Simulation summary

Compound  Symmetry  Method  Result
Cs1 H2 I4 K1  I422, No. 97  r2SCANh  average volume per atom 39.3 Å3/atom
Ag1 In2 Ni3  P6/mmm, No. 191  GGA-PBEsol  lowest zone-center optical phonon frequency (negative if imaginary) 19.33 1/cm